Relaxed structures from a DFT study of these cases:
- MoCl5 adsorbed on a full inhibitor layer of (dimethylamino)trimethylsilane (bound by SiMe3(NMe2) → SiC3H9* + C2H6N*; 1.1 per nm²) on Ru(0001), with a quarter layer of O in hcp hollows (2×2)
- the reaction MoCl5 → MoCl4* + Cl* at a full inhibitor layer of (dimethylamino)trimethylsilane (bound by SiMe3(NMe2) → SiC3H9* + C2H6N*; 1.1 per nm²) on Ru(0001), with a quarter layer of O in hcp hollows (2×2)
- MoCl5 adsorbed on a full inhibitor layer of (dimethylamino)trimethylsilane (bound by SiMe3(NMe2) → SiC3H9* + C2H6N*; 1.1 per nm²), less one molecule per cell, on Ru(0001), with a quarter layer of O in hcp hollows (2×2)
- the reaction MoCl5 → MoCl4* + Cl* at a full inhibitor layer of (dimethylamino)trimethylsilane (bound by SiMe3(NMe2) → SiC3H9* + C2H6N*; 1.1 per nm²), less one molecule per cell, on Ru(0001), with a quarter layer of O in hcp hollows (2×2)

They can include metastable forms and reference structures, such as a clean host or a free molecule. Learned potentials proposed many of the starting structures, and made any amorphous part.

A slab (C10Cl5H30MoN2O7Ru112Si2, net moment 1.6 μB), relaxed in r2SCAN+rVV10 with the first 56 atoms held:
169
Lattice="14.2712 0 0 -7.1356 12.3592 0 0 0 25" pbc="T T F"
Ru 4.077 0.589 6
Ru 11.213 0.589 6
Ru -0.51 1.471 6
Ru 6.626 1.471 6
Ru 2.039 2.354 6
Ru 9.174 2.354 6
Ru 4.587 3.237 6
Ru 11.723 3.237 6
Ru 0 4.12 6
Ru 7.136 4.12 6
Ru 2.548 5.003 6
Ru 9.684 5.003 6
Ru -2.039 5.885 6
Ru 5.097 5.885 6
Ru 0.51 6.768 6
Ru 7.645 6.768 6
Ru -4.078 7.651 6
Ru 3.058 7.651 6
Ru -1.529 8.534 6
Ru 5.607 8.534 6
Ru 1.019 9.417 6
Ru 8.155 9.417 6
Ru -3.568 10.299 6
Ru 3.568 10.299 6
Ru -1.019 11.182 6
Ru 6.116 11.182 6
Ru -5.606 12.065 6
Ru 1.529 12.065 6
Ru 5.606 0.294 8.126
Ru 12.742 0.294 8.126
Ru 1.019 1.177 8.126
Ru 8.155 1.177 8.126
Ru 3.568 2.06 8.126
Ru 10.703 2.06 8.126
Ru -1.019 2.943 8.126
Ru 6.116 2.943 8.126
Ru 1.529 3.826 8.126
Ru 8.665 3.826 8.126
Ru 4.078 4.708 8.126
Ru 11.213 4.708 8.126
Ru -0.51 5.591 8.126
Ru 6.626 5.591 8.126
Ru 2.039 6.474 8.126
Ru 9.174 6.474 8.126
Ru -2.549 7.357 8.126
Ru 4.587 7.357 8.126
Ru 0 8.239 8.126
Ru 7.136 8.239 8.126
Ru -4.587 9.122 8.126
Ru 2.548 9.122 8.126
Ru -2.039 10.005 8.126
Ru 5.097 10.005 8.126
Ru 0.51 10.888 8.126
Ru 7.645 10.888 8.126
Ru -4.077 11.771 8.126
Ru 3.058 11.771 8.126
Ru 4.076 0.598 10.211
Ru 11.228 0.61 10.22
Ru -0.52 1.469 10.245
Ru 9.189 2.359 10.224
Ru -2.024 5.898 10.23
Ru 5.098 5.883 10.211
Ru 5.598 8.526 10.24
Ru 1.007 9.407 10.23
Ru 3.559 10.28 10.244
Ru 6.633 1.441 10.256
Ru 2.047 2.354 10.27
Ru 4.554 3.237 10.268
Ru 11.705 3.224 10.267
Ru 0.012 4.124 10.255
Ru 7.173 4.158 10.266
Ru 2.553 4.984 10.252
Ru 9.681 4.985 10.288
Ru 0.499 6.763 10.264
Ru 7.629 6.755 10.274
Ru -4.084 7.657 10.253
Ru 3.055 7.655 10.269
Ru -1.541 8.51 10.275
Ru 8.172 9.415 10.267
Ru -3.608 10.304 10.278
Ru -1.009 11.207 10.274
Ru 6.123 11.194 10.268
Ru -5.589 12.071 10.256
Ru 1.51 12.055 10.273
Ru 12.739 0.328 12.326
Ru 8.091 1.099 12.337
Ru 0.956 1.206 12.288
Ru -0.994 2.931 12.28
Ru 6.11 2.934 12.253
Ru 1.561 3.784 12.303
Ru 4.002 4.635 12.337
Ru 11.286 4.714 12.313
Ru -0.537 5.603 12.309
Ru 2.032 6.433 12.333
Ru 9.156 6.461 12.319
Ru 4.577 7.375 12.314
Ru -0.036 8.213 12.317
Ru 7.101 8.258 12.341
Ru -2.029 10.001 12.272
Ru 5.072 9.993 12.266
Ru 7.643 10.919 12.282
Ru 3.104 11.806 12.259
Ru 5.694 0.289 12.353
Ru 10.777 2.04 12.394
Ru 3.529 2.139 12.365
Ru 8.644 3.892 12.428
Ru -2.447 7.322 12.402
Ru 2.605 9.138 12.367
Ru -4.624 9.243 12.437
Ru 0.465 10.987 12.36
Ru -4.118 11.731 12.416
Ru 6.728 5.553 12.47
O 4.124 0.66 13.529
O 9.148 2.299 13.511
O -4.089 7.645 13.522
O 0.952 9.451 13.499
O 5.027 5.903 13.607
O 11.242 0.495 13.868
O -1.919 5.831 13.937
H 5.832 3.209 14.134
N 7.588 4.536 14.095
N -4.397 10.527 14.097
H -2.331 9.963 14.349
Cl 3.942 9.603 14.358
H 7.806 11.002 14.426
C 6.775 3.48 14.7
H 8.995 5.968 14.764
Cl 2.272 6.531 14.761
Cl 6.901 8.13 14.791
H 7.373 2.589 14.908
C -3.224 10.284 14.929
C -5.509 10.888 14.974
Mo 4.583 7.292 15.089
H -0.018 7.972 15.111
C 8.356 5.181 15.162
H 11.41 3.022 15.267
H 0.549 4.576 15.326
H -2.938 11.19 15.473
H -5.306 11.848 15.462
H 1.623 12.309 15.457
Si 11.135 0.568 15.563
H 6.303 3.853 15.614
H 8.989 4.428 15.638
Si -1.49 5.971 15.572
H -3.426 9.467 15.63
H -5.684 10.114 15.728
H 13.569 0.431 15.847
H -0.832 3.589 15.805
H 7.678 5.608 15.906
C -0.707 7.631 15.882
H 5.718 11.164 15.928
C 10.986 2.366 16.031
C -0.344 4.554 15.953
H -1.479 8.391 16.013
H 9.931 2.624 16.136
C 2.452 12.065 16.129
H 2.535 10.981 16.194
C 5.584 12.208 16.218
H -3.733 6.683 16.333
Cl 4.98 5.494 16.557
C -3.009 5.927 16.646
H 10.769 4.958 16.676
H -0.133 7.583 16.814
H 11.486 2.575 16.98
H -0.013 4.608 16.994
H 9.326 0.081 17.123
Cl 4.221 8.515 17.099
H 5.597 12.249 17.311
H -2.701 6.173 17.667

A slab (C10Cl5H30MoN2O7Ru112Si2, net moment 1.9 μB), relaxed in r2SCAN+rVV10 with the first 56 atoms held:
169
Lattice="14.2712 0 0 -7.1356 12.3592 0 0 0 25" pbc="T T F"
Ru 4.077 0.589 6
Ru 11.213 0.589 6
Ru -0.51 1.471 6
Ru 6.626 1.471 6
Ru 2.039 2.354 6
Ru 9.174 2.354 6
Ru 4.587 3.237 6
Ru 11.723 3.237 6
Ru 0 4.12 6
Ru 7.136 4.12 6
Ru 2.548 5.003 6
Ru 9.684 5.003 6
Ru -2.039 5.885 6
Ru 5.097 5.885 6
Ru 0.51 6.768 6
Ru 7.645 6.768 6
Ru -4.078 7.651 6
Ru 3.058 7.651 6
Ru -1.529 8.534 6
Ru 5.607 8.534 6
Ru 1.019 9.417 6
Ru 8.155 9.417 6
Ru -3.568 10.299 6
Ru 3.568 10.299 6
Ru -1.019 11.182 6
Ru 6.116 11.182 6
Ru -5.606 12.065 6
Ru 1.529 12.065 6
Ru 5.606 0.294 8.126
Ru 12.742 0.294 8.126
Ru 1.019 1.177 8.126
Ru 8.155 1.177 8.126
Ru 3.568 2.06 8.126
Ru 10.703 2.06 8.126
Ru -1.019 2.943 8.126
Ru 6.116 2.943 8.126
Ru 1.529 3.826 8.126
Ru 8.665 3.826 8.126
Ru 4.078 4.708 8.126
Ru 11.213 4.708 8.126
Ru -0.51 5.591 8.126
Ru 6.626 5.591 8.126
Ru 2.039 6.474 8.126
Ru 9.174 6.474 8.126
Ru -2.549 7.357 8.126
Ru 4.587 7.357 8.126
Ru 0 8.239 8.126
Ru 7.136 8.239 8.126
Ru -4.587 9.122 8.126
Ru 2.548 9.122 8.126
Ru -2.039 10.005 8.126
Ru 5.097 10.005 8.126
Ru 0.51 10.888 8.126
Ru 7.645 10.888 8.126
Ru -4.077 11.771 8.126
Ru 3.058 11.771 8.126
Ru 4.07 0.598 10.216
Ru 11.223 0.61 10.226
Ru 9.189 2.367 10.237
Ru 0.002 4.116 10.223
Ru 2.542 4.974 10.246
Ru 5.103 5.88 10.24
Ru -4.084 7.648 10.231
Ru 5.602 8.533 10.222
Ru 1.029 9.411 10.227
Ru -0.528 1.473 10.254
Ru 6.629 1.455 10.263
Ru 2.051 2.353 10.265
Ru 4.568 3.232 10.267
Ru 11.718 3.217 10.279
Ru 7.164 4.152 10.259
Ru 9.661 4.992 10.282
Ru -2.023 5.904 10.255
Ru 0.492 6.778 10.265
Ru 7.641 6.753 10.26
Ru 3.056 7.664 10.252
Ru -1.521 8.506 10.272
Ru 8.17 9.407 10.271
Ru -3.607 10.302 10.273
Ru 3.554 10.286 10.256
Ru -1.004 11.208 10.277
Ru 6.116 11.199 10.268
Ru -5.586 12.059 10.261
Ru 1.517 12.057 10.283
Ru 12.738 0.333 12.332
Ru 8.088 1.103 12.335
Ru 0.972 1.16 12.276
Ru -1.005 2.961 12.321
Ru 6.089 2.97 12.261
Ru 1.544 3.781 12.331
Ru 4.03 4.684 12.311
Ru 11.226 4.7 12.285
Ru -0.524 5.649 12.331
Ru 2.074 6.441 12.277
Ru 9.196 6.476 12.334
Ru 4.605 7.392 12.265
Ru 7.075 8.214 12.291
Ru 2.601 9.111 12.342
Ru -2.022 10.004 12.268
Ru 5.085 9.996 12.27
Ru 7.646 10.9 12.284
Ru 3.113 11.793 12.287
Ru 5.696 0.294 12.355
Ru 10.788 2.037 12.414
Ru 3.522 2.131 12.361
Ru 8.619 3.931 12.435
Ru -2.426 7.336 12.351
Ru -0.047 8.173 12.367
Ru -4.601 9.216 12.441
Ru 0.479 10.98 12.367
Ru -4.121 11.725 12.428
Ru 6.682 5.598 12.536
O 4.127 0.666 13.532
O 9.138 2.314 13.485
O -3.987 7.62 13.536
O 1.005 9.42 13.498
O -0.027 4.229 13.809
O 11.244 0.494 13.935
O 6.028 7.1 13.934
H 6.421 2.702 14.149
N 7.587 4.571 14.124
N -4.366 10.484 14.093
Cl 3.254 5.802 14.346
H -2.264 10.034 14.331
H 7.826 10.901 14.427
Cl 5.091 9.823 14.609
H 11.407 4.376 14.73
H 8.736 6.252 14.736
C 6.82 3.526 14.802
C -3.183 10.258 14.918
C -5.502 10.731 14.98
H -2.293 6.033 15.068
C 8.283 5.352 15.157
H 2.304 10.725 15.314
H 1.338 12.21 15.305
H 5.982 3.95 15.354
Si -0.459 4.433 15.433
C -2.245 4.993 15.403
H 7.474 2.968 15.485
H -2.952 11.149 15.511
Si 10.86 0.402 15.597
H -0.656 1.98 15.614
H 9.071 4.739 15.605
Mo 5.107 7.479 15.582
H -3.333 9.392 15.572
H -5.685 9.872 15.634
H -5.327 11.631 15.583
H 9.752 2.64 15.677
H 0.57 6.674 15.659
C 2.2 11.714 15.762
H 7.583 5.649 15.941
H 6.095 12.082 16.049
H 0.93 2.557 16.128
C -0.144 2.763 16.177
C 10.479 2.095 16.275
C 0.525 5.763 16.262
H 11.379 2.697 16.376
H -2.713 4.942 16.391
H 1.547 5.468 16.499
Cl 3.141 8.239 16.556
C 5.165 12.131 16.617
H 1.98 11.565 16.825
Cl 5.127 5.568 16.932
Cl 6.791 8.345 16.891
H 4.973 11.132 17.01
H -0.451 2.695 17.222
H 0.028 6.021 17.203
H 10.069 1.954 17.28
H 12.461 0.448 17.461

A slab (C10Cl5H30MoN2O7Ru112Si2, net moment 1.5 μB), relaxed in r2SCAN+rVV10 with the first 56 atoms held:
169
Lattice="14.2712 0 0 -7.1356 12.3592 0 0 0 25" pbc="T T F"
Ru 4.077 0.589 6
Ru 11.213 0.589 6
Ru -0.51 1.471 6
Ru 6.626 1.471 6
Ru 2.039 2.354 6
Ru 9.174 2.354 6
Ru 4.587 3.237 6
Ru 11.723 3.237 6
Ru 0 4.12 6
Ru 7.136 4.12 6
Ru 2.548 5.003 6
Ru 9.684 5.003 6
Ru -2.039 5.885 6
Ru 5.097 5.885 6
Ru 0.51 6.768 6
Ru 7.645 6.768 6
Ru -4.078 7.651 6
Ru 3.058 7.651 6
Ru -1.529 8.534 6
Ru 5.607 8.534 6
Ru 1.019 9.417 6
Ru 8.155 9.417 6
Ru -3.568 10.299 6
Ru 3.568 10.299 6
Ru -1.019 11.182 6
Ru 6.116 11.182 6
Ru -5.606 12.065 6
Ru 1.529 12.065 6
Ru 5.606 0.294 8.126
Ru 12.742 0.294 8.126
Ru 1.019 1.177 8.126
Ru 8.155 1.177 8.126
Ru 3.568 2.06 8.126
Ru 10.703 2.06 8.126
Ru -1.019 2.943 8.126
Ru 6.116 2.943 8.126
Ru 1.529 3.826 8.126
Ru 8.665 3.826 8.126
Ru 4.078 4.708 8.126
Ru 11.213 4.708 8.126
Ru -0.51 5.591 8.126
Ru 6.626 5.591 8.126
Ru 2.039 6.474 8.126
Ru 9.174 6.474 8.126
Ru -2.549 7.357 8.126
Ru 4.587 7.357 8.126
Ru 0 8.239 8.126
Ru 7.136 8.239 8.126
Ru -4.587 9.122 8.126
Ru 2.548 9.122 8.126
Ru -2.039 10.005 8.126
Ru 5.097 10.005 8.126
Ru 0.51 10.888 8.126
Ru 7.645 10.888 8.126
Ru -4.077 11.771 8.126
Ru 3.058 11.771 8.126
Ru 4.08 0.594 10.227
Ru 11.224 0.61 10.219
Ru -0.519 1.468 10.24
Ru 9.189 2.36 10.226
Ru 2.546 4.987 10.247
Ru -2.023 5.902 10.232
Ru 5.104 5.867 10.23
Ru 5.597 8.534 10.235
Ru 1.018 9.408 10.238
Ru 6.637 1.443 10.256
Ru 2.044 2.344 10.26
Ru 4.559 3.23 10.264
Ru 11.705 3.222 10.271
Ru 0.004 4.127 10.261
Ru 7.181 4.159 10.265
Ru 9.683 4.983 10.291
Ru 0.498 6.763 10.26
Ru 7.635 6.756 10.265
Ru -4.083 7.657 10.251
Ru 3.053 7.663 10.255
Ru -1.54 8.514 10.272
Ru 8.173 9.418 10.262
Ru -3.61 10.302 10.274
Ru 3.563 10.284 10.254
Ru -1.003 11.208 10.27
Ru 6.117 11.189 10.276
Ru -5.591 12.07 10.255
Ru 1.513 12.057 10.274
Ru 6.13 2.94 12.247
Ru 5.709 0.28 12.348
Ru 12.741 0.333 12.327
Ru 8.093 1.101 12.341
Ru 0.931 1.183 12.281
Ru -1.003 2.927 12.276
Ru 1.534 3.79 12.3
Ru 4.026 4.663 12.317
Ru 11.291 4.718 12.313
Ru -0.542 5.612 12.309
Ru 2.034 6.463 12.319
Ru 9.163 6.467 12.315
Ru 4.575 7.389 12.266
Ru -0.038 8.213 12.313
Ru 7.107 8.268 12.322
Ru -2.026 10.004 12.266
Ru 5.076 9.993 12.295
Ru 7.642 10.921 12.278
Ru 3.103 11.805 12.265
Ru 10.765 2.044 12.394
Ru 3.537 2.103 12.373
Ru 8.641 3.896 12.447
Ru -2.444 7.325 12.404
Ru 2.606 9.134 12.371
Ru -4.623 9.24 12.436
Ru 0.472 10.988 12.362
Ru -4.116 11.72 12.408
Ru 6.748 5.568 12.459
O 4.15 0.591 13.518
O 9.136 2.302 13.529
O -4.085 7.645 13.525
O 0.966 9.451 13.498
O 5.074 5.949 13.642
O 11.269 0.507 13.875
O -1.883 5.872 13.963
H 5.868 3.206 14.146
N 7.588 4.584 14.115
N -4.39 10.527 14.098
Cl 2.9 3.448 14.324
H -2.335 9.922 14.332
H 7.831 11.033 14.455
Cl 3.959 9.686 14.589
C 6.713 3.611 14.769
H 9.059 5.961 14.762
Cl 2.302 6.687 14.757
Cl 6.946 8.22 14.779
Mo 4.63 7.416 14.87
C -3.209 10.284 14.916
C -5.478 10.926 14.988
H 7.29 2.765 15.154
H -0.12 4.019 15.243
C 8.353 5.242 15.174
H 0.023 8.072 15.159
H 12.1 3.014 15.346
H -2.894 11.197 15.432
H -5.251 11.897 15.444
Si 11.237 0.713 15.548
H 8.81 0.423 15.598
H 10.352 2.999 15.562
H 6.158 4.095 15.582
Si -1.477 6.082 15.59
H -3.417 9.49 15.642
H 8.912 4.482 15.726
H -5.638 10.177 15.77
H 13.651 0.48 15.87
C 11.283 2.536 15.889
H 7.68 5.756 15.867
C -0.721 7.758 15.889
H -1.49 8.528 15.948
H 5.758 11.243 15.983
C -0.29 4.715 16.07
C 9.634 0.021 16.195
H 2.432 11.293 16.163
C 5.644 12.295 16.248
H 0.685 5.123 16.344
H -3.734 6.803 16.3
C -3.017 6.051 16.638
H 10.763 5.081 16.662
Cl 5.015 6.178 16.813
H -0.67 4.143 16.919
H -0.217 7.725 16.861
H 11.423 2.732 16.955
H 9.484 0.34 17.23
H 12.785 0.016 17.339
H -2.729 6.304 17.663

A slab (C5Cl5H15MoNO7Ru112Si, net moment 1.5 μB), relaxed in r2SCAN+rVV10 with the first 56 atoms held:
147
Lattice="14.2712 0 0 -7.1356 12.3592 0 0 0 25" pbc="T T F"
Ru 4.077 0.589 6
Ru 11.213 0.589 6
Ru -0.51 1.471 6
Ru 6.626 1.471 6
Ru 2.039 2.354 6
Ru 9.174 2.354 6
Ru 4.587 3.237 6
Ru 11.723 3.237 6
Ru 0 4.12 6
Ru 7.136 4.12 6
Ru 2.548 5.003 6
Ru 9.684 5.003 6
Ru -2.039 5.885 6
Ru 5.097 5.885 6
Ru 0.51 6.768 6
Ru 7.645 6.768 6
Ru -4.078 7.651 6
Ru 3.058 7.651 6
Ru -1.529 8.534 6
Ru 5.607 8.534 6
Ru 1.019 9.417 6
Ru 8.155 9.417 6
Ru -3.568 10.299 6
Ru 3.568 10.299 6
Ru -1.019 11.182 6
Ru 6.116 11.182 6
Ru -5.606 12.065 6
Ru 1.529 12.065 6
Ru 5.606 0.294 8.126
Ru 12.742 0.294 8.126
Ru 1.019 1.177 8.126
Ru 8.155 1.177 8.126
Ru 3.568 2.06 8.126
Ru 10.703 2.06 8.126
Ru -1.019 2.943 8.126
Ru 6.116 2.943 8.126
Ru 1.529 3.826 8.126
Ru 8.665 3.826 8.126
Ru 4.078 4.708 8.126
Ru 11.213 4.708 8.126
Ru -0.51 5.591 8.126
Ru 6.626 5.591 8.126
Ru 2.039 6.474 8.126
Ru 9.174 6.474 8.126
Ru -2.549 7.357 8.126
Ru 4.587 7.357 8.126
Ru 0 8.239 8.126
Ru 7.136 8.239 8.126
Ru -4.587 9.122 8.126
Ru 2.548 9.122 8.126
Ru -2.039 10.005 8.126
Ru 5.097 10.005 8.126
Ru 0.51 10.888 8.126
Ru 7.645 10.888 8.126
Ru -4.077 11.771 8.126
Ru 3.058 11.771 8.126
Ru 4.086 0.591 10.227
Ru 11.224 0.615 10.247
Ru 9.184 2.352 10.218
Ru -0.007 4.115 10.217
Ru 5.093 5.895 10.225
Ru -4.076 7.642 10.217
Ru 1.023 9.411 10.22
Ru 8.155 9.422 10.244
Ru 3.565 10.266 10.249
Ru 6.11 11.181 10.243
Ru -5.597 12.053 10.249
Ru 6.648 1.439 10.272
Ru -0.528 1.487 10.266
Ru 2.048 2.365 10.283
Ru 4.553 3.247 10.265
Ru 11.735 3.213 10.28
Ru 7.162 4.156 10.269
Ru 2.55 4.973 10.274
Ru 9.658 4.986 10.266
Ru -2.013 5.899 10.269
Ru 0.483 6.769 10.281
Ru 7.628 6.756 10.274
Ru 3.08 7.664 10.282
Ru -1.524 8.509 10.271
Ru 5.595 8.521 10.27
Ru -3.576 10.31 10.266
Ru -0.997 11.191 10.287
Ru 1.513 12.06 10.279
Ru 12.7 0.316 12.334
Ru 0.981 1.167 12.274
Ru 6.108 2.932 12.254
Ru 11.207 4.711 12.273
Ru 2.038 6.47 12.276
Ru 9.153 6.452 12.302
Ru 7.139 8.274 12.339
Ru -4.6 9.171 12.306
Ru -2.044 9.992 12.326
Ru 5.046 10.006 12.313
Ru 7.686 10.914 12.28
Ru 3.127 11.752 12.276
Ru 5.725 0.284 12.352
Ru 8.115 1.093 12.36
Ru 10.771 2.07 12.366
Ru 3.533 2.164 12.355
Ru -1.096 2.867 12.372
Ru 1.611 3.807 12.373
Ru 8.625 3.892 12.441
Ru 4.001 4.654 12.355
Ru -0.547 5.669 12.373
Ru -2.443 7.327 12.36
Ru 4.547 7.441 12.367
Ru -0.055 8.161 12.365
Ru 2.617 9.079 12.362
Ru 0.499 10.968 12.373
Ru -4.127 11.761 12.368
Ru 6.713 5.567 12.461
O 4.151 0.655 13.477
O 9.186 2.287 13.532
O -0.015 4.114 13.492
O 5.014 5.903 13.524
O 1.012 9.401 13.498
O -4.066 7.703 13.568
O 4.572 11.459 13.86
N 7.567 4.563 14.113
H 5.89 3.128 14.171
Cl -5.518 11.455 14.384
H 9.073 5.925 14.716
Cl -2.225 9.971 14.743
C 6.698 3.606 14.792
Cl 7.385 8.371 14.774
C 8.382 5.205 15.146
Mo -4.505 9.082 15.066
H 7.282 2.802 15.249
H 2.827 9.374 15.435
H 2.009 12.3 15.389
Si 4.298 11.368 15.536
H 6.105 4.125 15.554
H 4.535 8.904 15.551
H 10.327 1.228 15.65
H 8.972 4.445 15.67
C 10.063 0.203 15.922
H 7.747 5.73 15.866
C 3.786 9.619 15.9
H 13.396 0.431 16.012
Cl -3.68 7.305 16.342
H 6.653 11.081 16.256
C 5.876 11.837 16.385
H 9.844 0.184 16.994
H 3.673 9.48 16.979
Cl -4.893 10.183 17.087
H 5.706 11.948 17.459

A slab (C5Cl5H15MoNO7Ru112Si, net moment 1.3 μB), relaxed in r2SCAN+rVV10 with the first 56 atoms held:
147
Lattice="14.2712 0 0 -7.1356 12.3592 0 0 0 25" pbc="T T F"
Ru 4.077 0.589 6
Ru 11.213 0.589 6
Ru -0.51 1.471 6
Ru 6.626 1.471 6
Ru 2.039 2.354 6
Ru 9.174 2.354 6
Ru 4.587 3.237 6
Ru 11.723 3.237 6
Ru 0 4.12 6
Ru 7.136 4.12 6
Ru 2.548 5.003 6
Ru 9.684 5.003 6
Ru -2.039 5.885 6
Ru 5.097 5.885 6
Ru 0.51 6.768 6
Ru 7.645 6.768 6
Ru -4.078 7.651 6
Ru 3.058 7.651 6
Ru -1.529 8.534 6
Ru 5.607 8.534 6
Ru 1.019 9.417 6
Ru 8.155 9.417 6
Ru -3.568 10.299 6
Ru 3.568 10.299 6
Ru -1.019 11.182 6
Ru 6.116 11.182 6
Ru -5.606 12.065 6
Ru 1.529 12.065 6
Ru 5.606 0.294 8.126
Ru 12.742 0.294 8.126
Ru 1.019 1.177 8.126
Ru 8.155 1.177 8.126
Ru 3.568 2.06 8.126
Ru 10.703 2.06 8.126
Ru -1.019 2.943 8.126
Ru 6.116 2.943 8.126
Ru 1.529 3.826 8.126
Ru 8.665 3.826 8.126
Ru 4.078 4.708 8.126
Ru 11.213 4.708 8.126
Ru -0.51 5.591 8.126
Ru 6.626 5.591 8.126
Ru 2.039 6.474 8.126
Ru 9.174 6.474 8.126
Ru -2.549 7.357 8.126
Ru 4.587 7.357 8.126
Ru 0 8.239 8.126
Ru 7.136 8.239 8.126
Ru -4.587 9.122 8.126
Ru 2.548 9.122 8.126
Ru -2.039 10.005 8.126
Ru 5.097 10.005 8.126
Ru 0.51 10.888 8.126
Ru 7.645 10.888 8.126
Ru -4.077 11.771 8.126
Ru 3.058 11.771 8.126
Ru 4.071 0.589 10.229
Ru 11.224 0.603 10.219
Ru -0.524 1.47 10.246
Ru 9.186 2.355 10.227
Ru 0.008 4.112 10.237
Ru -4.078 7.658 10.233
Ru 5.6 8.531 10.212
Ru 1.022 9.406 10.241
Ru 8.175 9.43 10.236
Ru -5.598 12.053 10.248
Ru 6.635 1.444 10.265
Ru 2.043 2.364 10.268
Ru 4.56 3.243 10.267
Ru 11.721 3.213 10.271
Ru 7.173 4.151 10.262
Ru 2.554 4.987 10.3
Ru 9.67 4.987 10.257
Ru -2.022 5.899 10.264
Ru 5.098 5.877 10.253
Ru 7.643 6.749 10.254
Ru 0.483 6.771 10.259
Ru 3.061 7.66 10.278
Ru -1.522 8.511 10.263
Ru -3.588 10.298 10.277
Ru 3.555 10.28 10.259
Ru -1.005 11.208 10.273
Ru 6.122 11.186 10.28
Ru 1.516 12.06 10.28
Ru 12.738 0.328 12.316
Ru 0.972 1.125 12.267
Ru 8.092 1.105 12.348
Ru 3.526 2.096 12.34
Ru -1.061 2.891 12.331
Ru 6.113 2.94 12.257
Ru 11.217 4.69 12.269
Ru -0.576 5.669 12.348
Ru 9.184 6.45 12.296
Ru 4.599 7.377 12.299
Ru -0.086 8.183 12.348
Ru 7.119 8.272 12.267
Ru -2.041 10.006 12.269
Ru 5.056 9.961 12.289
Ru 7.69 10.881 12.323
Ru -4.118 11.729 12.347
Ru 3.111 11.796 12.279
Ru 5.698 0.276 12.366
Ru 10.787 2.03 12.405
Ru 1.585 3.775 12.376
Ru 4 4.619 12.448
Ru 6.803 5.557 12.445
Ru 1.987 6.469 12.379
Ru -2.436 7.33 12.352
Ru 2.614 9.138 12.386
Ru -4.607 9.215 12.406
Ru 0.467 10.994 12.355
Ru 8.667 3.896 12.451
O 4.088 0.584 13.514
O 9.151 2.291 13.536
O -0.044 4.113 13.499
O -4.004 7.634 13.49
O 0.936 9.465 13.472
O 5.194 5.932 13.576
O 11.295 0.494 13.866
N 7.665 4.649 14.128
H 6.101 3.109 14.222
Cl 7.797 9.432 14.306
Cl 3.873 9.225 14.566
H 9.031 6.178 14.706
Mo 3.689 6.697 14.656
C 6.83 3.689 14.846
Cl 1.334 6.767 14.759
Cl 3.339 4.221 14.854
C 8.352 5.451 15.15
H 7.453 2.945 15.351
H 12.556 2.87 15.459
H 10.802 3.106 15.46
Si 11.358 0.697 15.55
H 6.188 4.207 15.567
H 13.732 0.059 15.683
H 8.91 0.683 15.758
H 8.934 4.791 15.804
H 7.61 5.987 15.753
C 11.615 2.511 15.884
H 2.418 11.408 15.943
H 5.57 11.006 15.958
C 9.723 0.098 16.196
C 5.674 12.073 16.161
Cl 4.832 6.794 16.686
H 11.648 2.696 16.962
H 5.792 12.199 17.241
H 9.668 0.195 17.283
